Calculated properties

Q: What does PBEsol give for MgScNi (P$\bar{6}$2m) (remark: without LO-TO splitting)?
A: The highest Γ-point phonon frequency is 328 cm^-1.

Task: estimate the MACE-MPA-0 (machine-learned potential) result for ScAu$_8$Ga$_2$ (P$\bar{1}$) (remark: without LO-TO splitting).
Answer: highest Γ-point phonon frequency 187 cm^-1

Q: What does MEAM (force field) give for Cr3Mn4 (I4/mmm) (remark: without LO-TO splitting)?
A: The highest Γ-point phonon frequency is 241 cm^-1.

Q: What does PBEsol give for MgAl$_2$GeO$_6$ (C2/c) (remark: without LO-TO splitting)?
A: The highest Γ-point phonon frequency is 859 cm^-1.

Q: What does MACE-MPA-0 (machine-learned potential) give for Mn$_5$Co$_2$ (C2/c) (remark: without LO-TO splitting)?
A: The highest Γ-point phonon frequency is 226 cm^-1.

Task: estimate the PBEsol result for Ru$_3$CuAl$_6$ (Amm2) (remark: without LO-TO splitting).
Answer: highest Γ-point phonon frequency 411 cm^-1

Task: estimate the PET-OMAD-S (machine-learned potential) result for Mg$_3$RhCu$_2$ (P4/mmm) (remark: without LO-TO splitting).
Answer: highest Γ-point phonon frequency 317 cm^-1

Q: What does PET-OMAD-S (machine-learned potential) give for In3Al2P4As (C2) (remark: without LO-TO splitting)?
A: The highest Γ-point phonon frequency is 418 cm^-1.

Q: What does PBEsol give for Pd4Cu3Ga2 (P-3m1) (remark: without LO-TO splitting)?
A: The highest Γ-point phonon frequency is 224 cm^-1.

Task: estimate the rVV10 result for Li$_2$TeI$_6$ (R$\bar{3}$) (remark: without LO-TO splitting).
Answer: highest Γ-point phonon frequency 221 cm^-1

Q: What does MACE-MPA-0 (machine-learned potential) give for Ba$_2$PtPdGa$_6$ (R$\bar{3}$m) (remark: without LO-TO splitting)?
A: The highest Γ-point phonon frequency is 243 cm^-1.

Task: estimate the MACE-MPA-0 (machine-learned potential) result for Sc$_5$Fe (C2/m) (remark: without LO-TO splitting).
Answer: highest Γ-point phonon frequency 238 cm^-1

Q: What does r2SCAN give for Mn2Fe4Ni (R-3m) (remark: without LO-TO splitting)?
A: The highest Γ-point phonon frequency is 310 cm^-1.

Q: What does PBEsol give for Hf$_4$ZrC$_2$N$_3$ (I4mm) (remark: without LO-TO splitting)?
A: The highest Γ-point phonon frequency is 597 cm^-1.

Q: What does PBEsol give for CoPt$_2$Ni$_2$ (R3m) (remark: without LO-TO splitting)?
A: The highest Γ-point phonon frequency is 287 cm^-1.

Task: estimate the PET-OMAD-S (machine-learned potential) result for TaW$_5$Mo$_4$ (P4/mmm) (remark: without LO-TO splitting).
Answer: highest Γ-point phonon frequency 260 cm^-1

Task: estimate the PBEsol result for Ag$_5$Cu$_3$ (R3m) (remark: without LO-TO splitting).
Answer: highest Γ-point phonon frequency 239 cm^-1

Task: estimate the PBEsol result for Ba$_3$Ti$_2$O$_6$ (I4/mmm) (remark: without LO-TO splitting).
Answer: highest Γ-point phonon frequency 552 cm^-1

Task: estimate the PBEsol result for YScAgZn (F$\bar{4}$3m) (remark: without LO-TO splitting).
Answer: highest Γ-point phonon frequency 179 cm^-1

Task: estimate the MACE-MPA-0 (machine-learned potential) result for Mn$_2$Fe$_2$Co (R$\bar{3}$m) (remark: without LO-TO splitting).
Answer: highest Γ-point phonon frequency 242 cm^-1

Q: What does SevenNet-0 (machine-learned potential) give for Hf$_4$NO (P2$_1$/c) (remark: without LO-TO splitting)?
A: The highest Γ-point phonon frequency is 471 cm^-1.

Q: What does SevenNet-0 (machine-learned potential) give for Rb$_2$SrSnTe$_4$ (I$\bar{4}$2m) (remark: without LO-TO splitting)?
A: The highest Γ-point phonon frequency is 144 cm^-1.

Task: estimate the PBEsol result for YSc$_2$S$_3$ (P$\bar{3}$m1) (remark: without LO-TO splitting).
Answer: highest Γ-point phonon frequency 320 cm^-1

Task: estimate the PET-MAD-S 1.6 (machine-learned potential) result for Hf$_2$Zr$_2$N$_3$ (C2/m) (remark: without LO-TO splitting).
Answer: highest Γ-point phonon frequency 556 cm^-1